We ran r2SCAN+rVV10 on KGaHf2O6 (Cmcm, orthorhombic) and found that its shear modulus is 37 GPa and its Young's modulus is 94 GPa.
We ran r2SCAN on In2VO4(AsO4) (Pmc2_1, orthorhombic) and found that its shear modulus is 41 GPa and its Young's modulus is 104 GPa.
When CsKLa2Mg8Al8N16 (I4/m, tetragonal) (no spin) is calculated with r2SCAN, the shear modulus is 82.1 GPa and the Young's modulus is 203 GPa.
We ran r2SCAN on Tb2Ir3Si (P6_3/mmc, hexagonal) and found that its shear modulus is 84 GPa and its Young's modulus is 219 GPa.
When Fe2TaSi (Fm-3m, cubic) is calculated with r2SCAN, the shear modulus is 116 GPa and the Young's modulus is 297 GPa.
When RbGaGe (P4/nmm) is calculated with r2SCAN+rVV10, the shear modulus is 14 GPa and the Young's modulus is 35 GPa.
We ran r2SCAN+rVV10 on Ta28HgTe4Se4 (P4mm, tetragonal) and found that its shear modulus is 35 GPa and its Young's modulus is 85 GPa.
We ran r2SCAN on Ba2Sr2As3 (I2_13, cubic) and found that its shear modulus is 18 GPa and its Young's modulus is 46 GPa.
When CdAl4As2Se4 (C222, orthorhombic) is calculated with r2SCAN+rVV10, the shear modulus is 26 GPa and the Young's modulus is 67 GPa.
We ran r2SCAN on Mo2GeB2 (Pmmn, orthorhombic) and found that its shear modulus is 130 GPa and its Young's modulus is 323 GPa.
When TiTa2N3 (P6_3/mmc, hexagonal) is calculated with r2SCAN, the shear modulus is 211 GPa and the Young's modulus is 521 GPa.
When Hf9GeSi4 (I4/mcm, tetragonal) is calculated with r2SCAN, the shear modulus is 97 GPa and the Young's modulus is 238 GPa.